At the r2SCAN+rVV10 level, Zr4S6SeTe [P3m1] shows a density of states N(E) averaged over approximately E_F ± 0.4 eV of 0.231 states/eV per atom. At the PBEsol level, MnSn6 [Cmcm] (external pressure of 2 GPa) shows a density of states N(E) averaged over approximately E_F ± 0.4 eV of 0.615 states/eV per atom, a spin polarisation of the electronic states near the Fermi level of -15.05 % and a largest atomic spin magnetic moment of 3.091 Bohr magnetons. At the HSE12s level, VPtGa [Cmcm] (-3% uniaxial strain along [010]) shows a density of states N(E) averaged over approximately E_F ± 0.4 eV of 0.266 states/eV per atom and a largest atomic spin magnetic moment of 2.243 Bohr magnetons. At the LDA level, VCo3 [P63/mmc] shows a density of states N(E) averaged over approximately E_F ± 0.4 eV of 1.072 states/eV per atom. At the PBEsol level, L21 TiCo2Ge shows a density of states N(E) averaged over approximately E_F ± 0.4 eV of 0.554 states/eV per atom, a spin polarisation of the electronic states near the Fermi level of -5.03 % and a largest atomic spin magnetic moment of 1.006 Bohr magnetons. At the LDA level, PuGa3 [Pm-3m] shows a density of states N(E) averaged over approximately E_F ± 0.4 eV of 1.132 states/eV per atom and a largest atomic spin magnetic moment of 5.024 Bohr magnetons. At the r2SCAN level, Ti5Mo6Cu [Immm] shows a density of states N(E) averaged over approximately E_F ± 0.4 eV of 1.202 states/eV per atom. At the HSE12s level, Rh4Pt6NiRu [P-1] shows a density of states N(E) averaged over approximately E_F ± 0.4 eV of 0.508 states/eV per atom, a spin polarisation of the electronic states near the Fermi level of -39.37 % and a largest atomic spin magnetic moment of 2.446 Bohr magnetons. According to r2SCAN, Sc3Co2Ga [P4/mmm] (ferromagnetic (100) planes stacked antiferromagnetically) has a density of states N(E) averaged over approximately E_F ± 0.4 eV of 0.441 states/eV per atom and a largest atomic spin magnetic moment of 1.172 Bohr magnetons. According to PBEsol, Nb2Cu3Al [P63/mmc] has a density of states N(E) averaged over approximately E_F ± 0.4 eV of 1.117 states/eV per atom, a spin polarisation of the electronic states near the Fermi level of -9.47 % and a largest atomic spin magnetic moment of 0.192 Bohr magnetons. According to LDA, ordered Ta0.25Nb0.75C [P21/m] (external pressure of 3 GPa) has a density of states N(E) averaged over approximately E_F ± 0.4 eV of 0.349 states/eV per atom. At the mBEEF level, ordered Sc4.5Al1.5N [P-3m1] (+1.5% isotropic strain within the (0001) plane) shows a density of states N(E) averaged over approximately E_F ± 0.4 eV of 0.796 states/eV per atom. According to HSE06, HfZrTa4Mo2C6 [Pm] (+0.75% isotropic strain within the (010) plane) has a density of states N(E) averaged over approximately E_F ± 0.4 eV of 0.172 states/eV per atom, a total energy per atom referenced to zero strain of 2.549 meV/atom and an average in-plane stress (tensile positive) of 4.427 GPa. According to PBEsol, Si3NbHf2N6 [P3m1] has a density of states N(E) averaged over approximately E_F ± 0.4 eV of 0.225 states/eV per atom. According to HSE06, Ag3BiSe4 [Pmm2] has a density of states N(E) averaged over approximately E_F ± 0.4 eV of 0.533 states/eV per atom. According to PBEsol, HfMn2Ni9 [P4/mmm] (uniaxial [100] strain of +1.5%) has a density of states N(E) averaged over approximately E_F ± 0.4 eV of 0.958 states/eV per atom, a spin polarisation of the electronic states near the Fermi level of 15.25 %, a largest atomic spin magnetic moment of 3.170 Bohr magnetons, a total energy per atom referenced to zero strain of 1.369 meV/atom and a σ_uniaxial (tensile > 0) of 2.599 GPa. According to r2SCAN+D3(BJ), NbW2MoSe8 [Imm2] has a density of states N(E) averaged over approximately E_F ± 0.4 eV of 0.308 states/eV per atom. At the PBEsol level, AgIn8Bi2 [C2/m] shows a density of states N(E) averaged over approximately E_F ± 0.4 eV of 0.446 states/eV per atom. At the OFR2 level, NaPdAu3C6N6 [P312] (external pressure of 12 GPa) (remark: doubtful: the average over energy may be far from the value at the Fermi level itself, and can even change the other way) shows a density of states N(E) averaged over approximately E_F ± 0.4 eV of 0.337 states/eV per atom. At the OFR2 level, Zr12AlSi5C6 [P-62m] shows a density of states N(E) averaged over approximately E_F ± 0.4 eV of 0.357 states/eV per atom. At the r2SCAN level, Pd8CuAuIn6 [I4/mmm] (uniaxial [100] strain of -1.5%) shows a density of states N(E) averaged over approximately E_F ± 0.4 eV of 0.322 states/eV per atom, a total energy per atom referenced to zero strain of 0.729 meV/atom and a σ_uniaxial (tensile > 0) of -1.117 GPa. According to r2SCAN, IrRh5Al8 [P2/m] (+1.5% biaxial strain in the (001) plane) has a density of states N(E) averaged over approximately E_F ± 0.4 eV of 0.411 states/eV per atom and an average in-plane stress (tensile positive) of 4.313 GPa. According to HSE06, Pd2ScTe3 [P-3m1] has a density of states N(E) averaged over approximately E_F ± 0.4 eV of 0.410 states/eV per atom. At the HISS level, FePdCu2 [I-4m2] (UUD spin structure) shows a density of states N(E) averaged over approximately E_F ± 0.4 eV of 0.239 states/eV per atom, a spin polarisation of the electronic states near the Fermi level of -7.03 %, a largest atomic spin magnetic moment of 3.608 Bohr magnetons and a relative energy ΔE (FM start = 0) of 98.92 meV per Fe atom. According to PBEsol, Sc3Hf2ZrRu3Ir3 [Imm2] (-0.75% isotropic strain within the (010) plane) has a density of states N(E) averaged over approximately E_F ± 0.4 eV of 0.323 states/eV per atom, a total energy per atom referenced to zero strain of 1.953 meV/atom and an average in-plane stress (tensile positive) of -2.599 GPa. According to LDA, Ag2FeCuBi2O8 [P-4] has a density of states N(E) averaged over approximately E_F ± 0.4 eV of 0.411 states/eV per atom, a spin polarisation of the electronic states near the Fermi level of 20.88 % and a largest atomic spin magnetic moment of 2.591 Bohr magnetons. At the rev-vdW-DF2 level, Zr2SnTiTe8 [C2/m] (+1.5% isotropic strain within the (001) plane) shows a density of states N(E) averaged over approximately E_F ± 0.4 eV of 0.485 states/eV per atom, a total energy per atom referenced to zero strain of 2.301 meV/atom and an average in-plane stress (tensile positive) of 0.889 GPa. According to mBEEF, Hf3Cr2In3 [Immm] (no spin) has a density of states N(E) averaged over approximately E_F ± 0.4 eV of 1.057 states/eV per atom. According to HSEsol, MgY2Ni9 [R3m] (+1.5% biaxial strain in the (10-10) plane) has a density of states N(E) averaged over approximately E_F ± 0.4 eV of 0.271 states/eV per atom, a spin polarisation of the electronic states near the Fermi level of 6.25 % and a largest atomic spin magnetic moment of 0.691 Bohr magnetons. At the MS0 level, Sb4MnSe8 [R-3m] (+0.8% biaxial strain in the (0001) plane) shows a density of states N(E) averaged over approximately E_F ± 0.4 eV of 0.379 states/eV per atom, a spin polarisation of the electronic states near the Fermi level of 10.32 % and a largest atomic spin magnetic moment of 4.109 Bohr magnetons. At the r2SCAN level, Pt3AuPd2Cu6 [I4mm] (+1.5% isotropic strain within the (100) plane) (remark: doubtful: the average over energy may be far from the value at the Fermi level itself, and can even change the other way) shows a density of states N(E) averaged over approximately E_F ± 0.4 eV of 0.716 states/eV per atom. According to r2SCAN, FeCo10Ni [Pmm2] (at 20 GPa) has a density of states N(E) averaged over approximately E_F ± 0.4 eV of 0.730 states/eV per atom, a spin polarisation of the electronic states near the Fermi level of -65.53 % and a largest atomic spin magnetic moment of 2.590 Bohr magnetons.